Task: estimate the r²SCAN+rVV10 result for the (0001) surface of Ca3Sc8In3S16 [P63/mmc].
Answer: WF 3.7 eV

Q: What does r²SCAN give for a Th₂Tc₃CoSi₄(010) slab [Ccce] (non-spin-polarized)?
A: The WF is 2.9 eV.

Q: What does r²SCAN give for a Fe₂Pd₅Pt₂(310) slab [C2/m]?
A: The WF is 5.0 eV.

Q: What does r²SCAN give for a CoSn₂(332) slab [I4/mcm]?
A: The WF is 4.4 eV.

Task: estimate the r²SCAN result for a Ta₅PtZn₂(110) slab [P-4m2].
Answer: WF 4.2 eV

Task: estimate the r²SCAN+rVV10 result for the (010) surface of LaCu3 [Cmcm].
Answer: WF 3.4 eV

Task: estimate the r²SCAN+D4 result for a PtGaTe₃Cl(0001) slab [P-3m1].
Answer: WF 6.0 eV

Q: What does r²SCAN give for a Rh₅Ge₃(01-12) slab [R-3m]?
A: The WF is 4.5 eV.